{"formula": "AgBi3O2(PO4)2", "sg": "P1", "case": "electrons", "xc": "r2SCAN + SOC", "maximum power factor divided by relaxation time at 300 K [×10¹⁰ W/(m K² s)]": 6.8, "maximum power factor divided by relaxation time at 600 K [×10¹⁰ W/(m K² s)]": 15, "maximum power factor divided by relaxation time at 900 K [×10¹⁰ W/(m K² s)]": 20}
{"formula": "BaMg2O3", "sg": "Immm", "case": "electrons", "xc": "r2SCAN + SOC", "maximum power factor per unit relaxation time (PF/τ) for Seebeck magnitudes ≥ 100 μV/K at 300 K [×10¹⁰ W/(m K² s)]": 3.5, "maximum power factor per unit relaxation time (PF/τ) for Seebeck magnitudes ≥ 100 μV/K at 600 K [×10¹⁰ W/(m K² s)]": 11}
{"formula": "InCa3As2N", "sg": "Immm, No. 71", "case": "n-type conduction", "xc": "r2SCAN + SOC", "remark": "The undoped crystal's own electrons and holes change the coefficient by 10 μV/K or more up to 10¹⁸ per cm³ at 300 K, up to 10¹⁹ at 600 K and up to 10²⁰ at 900 K, and the second set's often at heavier doping and lower temperature too. Those values hang on the gap, and on giving electrons and holes the same relaxation time. r2SCAN usually makes a gap too narrow. HSE06 gives these bands a gap of 0.02 eV", "maximum power factor divided by relaxation time at 300 K [×10¹⁰ W/(m K² s)]": 4.5, "maximum power factor divided by relaxation time at 600 K [×10¹⁰ W/(m K² s)]": 16, "maximum power factor divided by relaxation time at 900 K [×10¹⁰ W/(m K² s)]": 29}
{"formula": "ZnGeP2O8", "sg": "C2/m, No. 12", "case": "hole carriers", "xc": "r2SCAN + SOC", "maximum power factor divided by relaxation time at 300 K [×10¹⁰ W/(m K² s)]": 5.8, "maximum power factor divided by relaxation time at 600 K [×10¹⁰ W/(m K² s)]": 14, "maximum power factor divided by relaxation time at 900 K [×10¹⁰ W/(m K² s)]": 21}
{"formula": "Ni4Zr3Sb2As2", "sg": "I-42m, No. 121", "case": "n-type conduction", "xc": "HSE06 + SOC", "maximum power factor per unit relaxation time (PF/τ) for Seebeck magnitudes ≥ 100 μV/K at 300 K [×10¹⁰ W/(m K² s)]": 10}
{"formula": "AlSrGeF", "sg": "P4/nmm, No. 129", "case": "hole carriers", "xc": "r2SCAN + SOC", "remark": "The undoped crystal's own electrons and holes change the coefficient by 10 μV/K or more up to 10²⁰ per cm³ at 300 K, up to 10²⁰ at 600 K and up to 10²¹ at 900 K, and the second set's often at heavier doping and lower temperature too. Those values hang on the overlap, and on giving electrons and holes the same relaxation time. r2SCAN can close a real gap. HSE06 gives these bands no gap", "maximum power factor per unit relaxation time (PF/τ) for Seebeck magnitudes ≥ 100 μV/K at 900 K [×10¹⁰ W/(m K² s)]": 53}
{"formula": "Ga2ZnSeS3", "sg": "P1, No. 1", "case": "hole carriers", "xc": "r2SCAN + SOC", "maximum power factor per unit relaxation time (PF/τ) for Seebeck magnitudes ≥ 100 μV/K at 300 K [×10¹⁰ W/(m K² s)]": 13}
{"formula": "AgTiVO5", "sg": "C2/c", "case": "electrons", "xc": "r2SCAN + SOC", "maximum power factor per unit relaxation time (PF/τ) for Seebeck magnitudes ≥ 100 μV/K at 300 K [×10¹⁰ W/(m K² s)]": 7.8}